Calculated properties

amorphous InGaZnO4 (cooled at 270 K/ps), O atom (bonded to 2 In, 1 Ga and 1 Zn; 3.77 Å from the defect) at an O vacancy (charge +2; the missing O was bonded to 1 In, 1 Ga and 1 Zn; nearest metals Ga at 1.7 Å, Zn at 2.4 Å, In at 2.9 Å, Zn at 3.1 Å and In at 3.6 Å); HSE06 on r²SCAN geometries (remark: such values missed their lab check; a learned potential made the glass; the structure isn't a minimum in HSE06); ¹⁷O quadrupole coupling constant (C_Q) 2.21 MHz